{"formula": "FePtAl2", "sg": "P4/mmm", "xc": "mBEEF", "DOS near E_F (about ±0.2 eV) [states/eV per atom]": 0.214, "average v_F [10⁵ m/s]": 6.115}